## ordered Hg0.375Zn0.625S0.625Se0.375 [P3m1], +2.4% (0001) biaxial strain
r²SCAN results
volume per atom: 23.7 A^3/atom